Simulation summary

| Crystal | Space group | Method | Computed energy difference ΔE (absorption onset minus band gap) [eV] | Direct optical absorption onset E_onset at 10 μm⁻¹ [eV] | Coefficient of direct absorption for 589 nm light [per μm] | Theoretical maximum power conversion efficiency of a 0.5 μm thick solar cell from direct absorption [%] |
|---|---|---|---|---|---|---|
| PbInI2Cl | Cmcm, no. 63 | r2SCAN shifted to the HSE06 gap + spin-orbit coupling | 0.05 | 2.61 | 0.87 | 19.3 |
| Rb2Mg2BiSb (rubidium magnesium bismuth antimonide) | P4mm, no. 99 | r2SCAN shifted to the HSE06 gap + spin-orbit coupling | 0.32 | 2.19 | 7.5 | 24.5 |
| NaMo2(PO4)3 | C2, no. 5 | r2SCAN+U shifted to the HSE06 gap | 0.06 | 3.55 | 8.5 | 17.0 |
| Cu8SiS6 | Pmn21, no. 31 | r2SCAN shifted to the HSE06 gap | 0.09 | 2.87 | 1.1 | 19.9 |
| Ag3Sc3HfSe8 | R-3m | r2SCAN shifted to the HSE06 gap | 0.65 | 2.62 | 0.26 | 13.1 |
| OsBeSi | I4mm | r2SCAN shifted to the HSE06 gap | 1.43 | 2.84 | 0.00 | 4.2 |
| Sn2GeS4 | P21/m, no. 11 | r2SCAN+rVV10 shifted to the HSE06 gap | 0.63 | 2.75 | 0.00 | 11.2 |
| RhSeBr | P21/m, no. 11 | r2SCAN+rVV10 shifted to the HSE06 gap | 0.12 | 2.28 | 7.1 | 23.7 |
| Fe3CrSn2(PO4)6 | R3, no. 146 | r2SCAN+U shifted to the HSE06 gap | 0.74 | 3.65 | 0.012 | 14.1 |
| Tl2Pb2Se3 (thallium lead selenide) | C2/m, no. 12 | r2SCAN shifted to the HSE06 gap + spin-orbit coupling | 0.58 | 1.50 | 45 | 9.5 |
| OsGa3 | P42/mnm | r2SCAN shifted to the HSE06 gap | 0.40 | 1.99 | 19 | 21.4 |
| RbTlHg2Se4 (rubidium thallium mercury selenide) | I222, no. 23 | r2SCAN+rVV10 shifted to the HSE06 gap | 0.19 | 2.72 | 0.32 | 17.3 |